Calculations on Y2Ru2Ge (space group C2/c) with r²SCAN yield a reflectance (λ = 450 nm) of 53 %, a reflectance (λ = 550 nm) of 53 %, a reflectance (λ = 633 nm) of 55 % and a reflectance (λ = 650 nm) of 55 %.
Calculations on FrAgThTe3 (space group Cmcm) with r2SCAN+rVV10 yield a per-atom electron population of the occupied Ag(4d) states of 9.9, a centre of gravity of the occupied Ag 4d states with respect to the top of the valence band of -3.90 eV, a per-atom electron population of the occupied Th(6d) states of 2.4, a per-atom electron population of the occupied Th(5f) states of 0.6, a centre of gravity of the occupied Th 5f states with respect to the top of the valence band of -0.98 eV and a per-atom electron population of the occupied Te(5s) states of 1.7.
With r²SCAN, we obtain for Ir1 Mg5 Rh4 (space group No. 123) a reflectance (λ = 450 nm) of 50 %, a reflectance (λ = 550 nm) of 52 %, a reflectance (λ = 633 nm) of 57 % and a reflectance (λ = 650 nm) of 60 %.
Calculations on Ni1 O8 P2 Sr1 Zn1 (space group No. 2) with HSE yield a magnitude of the largest Ni magnetic moment within atomic spheres of 1.72 μ_B.
Calculations on Ge1 Mn1 Ta4 (space group No. 124) with r²SCAN yield a largest sphere-integrated spin magnetic moment of 1.99 μ_B.
Calculations on Fr3 O3 Tc1 (space group No. 11) with r2SCAN+rVV10 shifted to the HSE06 gap yield a refractive index at 589 nm at 25° to the c axis of 2.04, a refractive index at 589 nm in a direction 36° from the a axis of 2.07 and a refractive index along the b axis at 589 nm of 2.30.
Calculations on Ca1 Si1 Zn3 (space group No. 74) with r²SCAN yield a principal EFG component V_zz at the Ca site of 0.73 ×10²¹ V/m², a Ca quadrupolar asymmetry parameter η_Q of 0.15, a Ca NQCC (absolute value) of 0.717 MHz, a highest Ca NQR frequency of 0.153 MHz, a principal EFG component V_zz at the Si site of -1.17 ×10²¹ V/m² and a Si quadrupolar asymmetry parameter η_Q of 0.99.
Calculations on Cu2 Mn1 O4 Sb1 (space group No. 164) with r2SCAN+U (remark: elastically unstable) yield a C11 of 95.2 GPa, a C12 of 93.9 GPa, a C13 of 111 GPa, a C33 of 301 GPa, a C44 of 14.8 GPa and a C14 of 8.2 GPa.
Calculations on C18H28MnN6O2S2 (space group P-1) with r2SCAN+rVV10 shifted to the HSE06 gap yield a n_∞ of 1.70, an electronic part of the relative permittivity (ε_el) of 2.91, an optical constant n at 589 nm of 1.74, a birefringence in the long-wavelength limit of 0.168, a 589 nm birefringence of 0.189 and an Abbe's number of 30.
With r²SCAN, we obtain for As3 Li1 O12 Zr2 (space group No. 167) a ⟨V_Bader⟩(Li) of 4.0 Å^3, a ⟨V_Bader⟩(Zr) of 10.1 Å^3, a ⟨V_Bader⟩(As) of 7.8 Å^3 and a ⟨V_Bader⟩(O) of 17.8 Å^3.
With r2SCAN+rVV10, we obtain for In1 Rb1 S2 (space group No. 140) a principal EFG component V_zz at the Rb site of 5.21 ×10²¹ V/m², a Rb quadrupolar asymmetry parameter η_Q of 0.00, a Rb NQCC (absolute value) of 16.8 MHz, a highest Rb NQR frequency of 8.42 MHz, a principal EFG component V_zz at the In site of -6.66 ×10²¹ V/m² and an In quadrupolar asymmetry parameter η_Q of 0.00.
Calculations on Ag2 Y3 Zr1 (space group No. 123) with r²SCAN yield a calculated energy band gap of 0.00 eV.